Simulation summary

formula; space group; functional; volume [Å³/atom]
ordered Sr0.75Ca0.25ZrO3; Pm; PET-MAD-S 1.6 (machine-learned potential); 13.6
Sr3CaPd4Ag4; Pmm2; PBEsol; 20.6
Ba4IrS6; R-3c; PBEsol; 25.9
HfPTe; Immm; PBEsol; 21.7